Simulation summary

Formula & System & Theory & Remark & log10 of the desorption rate constant in s⁻¹ at 200 °C & log10 of the desorption rate constant in s⁻¹ at 300 °C & log10 of the desorption rate constant in s⁻¹ at 400 °C \\
\hline
CH3CH(CH3)NCH2 adsorbed on Si-terminated CoSi2(111) & - & detailed balance with unit sticking on optB88-vdW//rev-vdW-DF2 & the same calculation in rev-vdW-DF2 missed its lab check on binding energies & 3.5 & 6.1 & 7.9 \\
Al(C2H5)2F(ads) on CoAl(110) with Al/Co termination & - & detailed balance with unit sticking on rev-vdW-DF2 & this method missed its lab check on binding energies; some starts fell apart, so it may be short-lived & 0.3 & 3.6 & 5.8 \\
CH3I on Mo(110) & - & detailed balance with unit sticking on optB88-vdW//rev-vdW-DF2 & the same calculation in rev-vdW-DF2 missed its lab check on binding energies & 2.1 & 4.3 & 5.8 \\
SiO adsorbed on Si-terminated tetragonal WSi2(112) & - & detailed balance with unit sticking on RPBE//rev-vdW-DF2 & the same calculation in rev-vdW-DF2 missed its lab check on binding energies & -3.9 & -0.4 & 2.0 \\
adsorbed cyclo-C(CH2)CHCHCHCH on the Si-terminated (210) surface of HfSi (indexed with b < c < a) & - & detailed balance with unit sticking on r2SCAN+rVV10//rev-vdW-DF2 & the same calculation in rev-vdW-DF2 missed its lab check on binding energies & -8.7 & -4.0 & -0.7 \\
Al(acac)(CH3)2/Ru(10-11) & acac: acetylacetonate & detailed balance with unit sticking on optB88-vdW//rev-vdW-DF2 & the same calculation in rev-vdW-DF2 missed its lab check on binding energies & -10.0 & -4.5 & -0.8 \\
Al(acac)(CH3)2 adsorbed on Al-terminated θ-CuAl2(001) & acac: acetylacetonate & detailed balance with unit sticking on r2SCAN+rVV10//rev-vdW-DF2 & the same calculation in rev-vdW-DF2 missed its lab check on binding energies & -0.4 & 3.2 & 5.7 \\
c-[C(CH2CH3)(SiCl3)CHCHCHCH] adsorbed on NiSi2(111) with Si termination & - & detailed balance with unit sticking on r2SCAN+rVV10//rev-vdW-DF2 & the same calculation in rev-vdW-DF2 missed its lab check on binding energies & 8.4 & 10.2 & 11.5 \\
SiHF3(ads) on CoSi(100) with Co/Si termination & - & detailed balance with unit sticking on RPBE//rev-vdW-DF2 & the same calculation in rev-vdW-DF2 missed its lab check on binding energies & 10.2 & 11.2 & 11.9 \\
C2H2 adsorbed on Ir(211) & - & detailed balance with unit sticking on optB88-vdW//rev-vdW-DF2 & the same calculation in rev-vdW-DF2 missed its lab check on binding energies & -16.2 & -10.4 & -6.3 \\
NH3 on Ni(111) & - & detailed balance with unit sticking on optB88-vdW//rev-vdW-DF2 & the same calculation in rev-vdW-DF2 missed its lab check on binding energies & 5.7 & 7.3 & 8.4 \\
SiCl3OH/Mo3Si(110) (Si-terminated) & - & detailed balance with unit sticking on r2SCAN+rVV10//rev-vdW-DF2 & the same calculation in rev-vdW-DF2 missed its lab check on binding energies & 10.7 & 11.7 & 12.4 \\
SiH3OCH3/NbSi2(10-12) (Si-terminated) & - & detailed balance with unit sticking on rev-vdW-DF2 & this method missed its lab check on binding energies; some starts fell apart, so it may be short-lived & 5.9 & 8.1 & 9.5 \\
SiH3I adsorbed on Si/Ti-terminated Ti5Si3(0001) & - & detailed balance with unit sticking on optB88-vdW//rev-vdW-DF2 & the same calculation in rev-vdW-DF2 missed its lab check on binding energies; the program warned about an electronic state; an adsorbate has partly split & -12.4 & -7.3 & -3.8 \\
AlH2(Me-amd) adsorbed on Al/Sc-terminated Al3Sc(111) & Me-amd: N,N'-dimethylacetamidinate & detailed balance with unit sticking on optB88-vdW//rev-vdW-DF2 & the same calculation in rev-vdW-DF2 missed its lab check on binding energies; some starts fell apart, so it may be short-lived & 5.3 & 8.0 & 9.9 \\
MoOCl3 adsorbed on the Mo/N-terminated (001) surface of β-Mo2N & - & detailed balance with unit sticking on r2SCAN+rVV10//rev-vdW-DF2 & the same calculation in rev-vdW-DF2 missed its lab check on binding energies & -43.8 & -32.7 & -24.9 \\